Computed values

Compound & Case & Functional & Separation between the sulfur atom and each of its 2 nearest aluminum atoms [Å] & Stretching force constant between sulfur and each of its 2 nearest aluminum atoms [eV/Å²] & Sulfur–aluminum separation for the 3rd to 4th closest neighbouring aluminum atoms [Å] & S–Al stretching force constant for the 3rd to 4th nearest Al atoms [eV/Å²] \\
\hline
α-Al$_2$O$_3$ & S-for-O substitution (S$_\text{O}$), charge state q = 0 & r2SCAN & 2.09 & 16.3 & 2.18 & 10.7 \\